Simulation summary

| formula | theory | volume change on adding the dopant [Å³] | energy retained once the dopant has been removed [eV] | residual volume change after dopant removal (absolute value) [Å³] |
|---|---|---|---|---|
| silicon contacted by amorphous Ti0.33Si0.67 (sample 4) with S in place of Si at site 4 of plane 2 (4 neighboring Si atoms) | DFT (r2SCAN) | -1.89 | 0.00057 | 0.0024 |
| Al for Si in the film (site 6, with 9 Ti as neighbours) at a contact of amorphous Ti0.62Si0.38 on Si, sample 2 | DFT (r2SCAN) | 1.58 | 0.00052 | 0.082 |
| silicon contacted by amorphous Ti0.50Si0.50 (sample 1) with Ga in place of Si at site 2 of plane 5 (4 neighboring Si atoms) | DFT (r2SCAN) | -0.0319 | 0.00036 | 0.074 |
| As for Si in plane 1 (site 3, with 2 Ti, 2 Ge and 2 Si as neighbours) at a contact of amorphous Ti0.33(Si,Ge)0.67 on Si0.5Ge0.5, sample 4 | DFT (r2SCAN) | 2.73 | 0.00079 | 0.18 |